Simulation summary

We ran DFT (PBEsol) on TaNbN2 in C2/m and found that its cell parameter a is 12.19 angstrom, its lattice parameter b is 2.950 angstrom, its cell length c is 5.114 angstrom, its theoretical density is 12.02 g cm⁻³, its average nearest-neighbor distance is 2.186 angstrom and its cell angle beta (conventional cell) is 114.8 deg.

When NbWMo3 in Fmm2 (-1% biaxial strain in the (001) plane) is calculated with r2SCAN meta-GGA, the density of states within about 0.2 eV of the Fermi energy is 0.462 states/eV per atom.

When BaCaF4 in P4/mmm is calculated with MACE-MPA-0 (machine-learned potential), the mean atomic volume is 17 Å³/atom.

When NbWSe4 in P-6m2 (-1.5% uniaxial strain along [1-100]) is calculated with DFT (PBE), the density of states within about 0.2 eV of the Fermi energy is 0.448 states/eV per atom.

When Fe7Co in Cmmm is calculated with DFT (PBEsol), the cell parameter a is 5.590 angstrom, the lattice parameter b is 7.916 angstrom, the cell length c is 3.956 angstrom, the theoretical density is 8.534 g cm⁻³ and the average nearest-neighbor distance is 2.420 angstrom.

We ran PET-OMat-S (machine-learned potential) on ZrHf3Si2Ge2 in Pmm2 and found that its frequency of the lowest Γ-point optical mode (negative values denote imaginary frequencies) is -51.43 cm-1.

When Bi2ScAlO6 in P4/mmm (at 8 GPa) is calculated with TPSS, the mean atomic volume is 12 Å³/atom.

When TiF2 in Fm-3m is calculated with DFT (PBEsol), the max. atomic spin moment ms is 1.420 Bohr magnetons.

We ran DFT-LDA on Mg4As2S in P3m1 and found that its mean atomic volume is 27 Å³/atom.

When HfPtSi in Pnma is calculated with PET-MAD-S 1.6 (machine-learned potential) (remark: without LO-TO splitting), the ω_max(Γ) is 391 cm-1.

We ran DFT (PBEsol) on ilmenite CoMnO3 (+1.5% uniaxial strain along [0001]) and found that its mean atomic volume is 9 Å³/atom.

When Fe2SSe in P-6m2 is calculated with DFT (PBEsol), the theoretical density is 7.279 g cm⁻³, the average nearest-neighbor distance is 2.307 angstrom, the cell parameter a is 3.365 angstrom, the cell length c is 5.180 angstrom and the ⟨dNN⟩ (Fe site, 8-fold coordination) is 2.400 angstrom.

When LiCaHGeO4 in P21 is calculated with PBE+D3(BJ), the hole eff. mass (directional harmonic avg.) is 1.775 m₀.

We ran RPBE on NaTiSSe in Pmm2 and found that its calculated band gap Eg is 0.0 eV.

When Pt5Ni3 in Cmm2 (+1% biaxial strain in the (100) plane) is calculated with MACE-MPA-0 (machine-learned potential), the E(ε) − E(0) is 3.045 meV/atom and the mean in-plane stress (negative in compression) is 3.438 GPa.

We ran DFT-LDA on MgCd2ZnS4 in P3m1 (+1.6% uniaxial strain along [11-20]) and found that its effective mass of electrons is 0.15 m₀.

We ran HSE06@PBE on Mg2SiGeO6 in Cm and found that its calculated band gap Eg is 5.0 eV.

We ran DFT (PBEsol) on Co4GeSi in P-6m2 (at 2.5 GPa) and found that its cell parameter a is 3.897 angstrom, its cell length c is 4.876 angstrom, its theoretical density is 8.712 g cm⁻³, its average nearest-neighbor distance is 2.299 angstrom and its average first-shell bond length around the Co site is 2.503 angstrom.

We ran DFT (PBEsol) on CdZnTe2 in P3m1 and found that its hole eff. mass (directional harmonic avg.) is 0.182 m₀, its shear modulus (VRH average) is 17.50 GPa, its Young's modulus E in the Hill approximation is 46.43 GPa, its C11 is 67.42 GPa and its C12 is 33.87 GPa.

We ran MACE-MPA-0 (machine-learned potential) on GaAl5N3P3 in Cm (+0.5% biaxial strain in the (001) plane) and found that its E(ε) − E(0) is 0.351 meV/atom and its mean in-plane stress (negative in compression) is 0.742 GPa.

When an isolated sheet of WS2 (+3% biaxial strain in its plane) is calculated with r2SCAN meta-GGA, the frequency of the lowest Γ-point optical mode (negative values denote imaginary frequencies) is 282.5 cm-1.

When RbLiNb2O6 in R32 is calculated with MACE-MPA-0 (machine-learned potential) (remark: without LO-TO splitting), the ω_max(Γ) is 854 cm-1.

When BaSrSb4O12 in P2/m (+2.25% uniaxial strain along [100]) is calculated with vdW-DF2, the effective mass of electrons is 0.39 m₀.

We ran DFT (PBE) on PdRu3Ge4 in Pm and found that its calculated band gap Eg is 0.0 eV.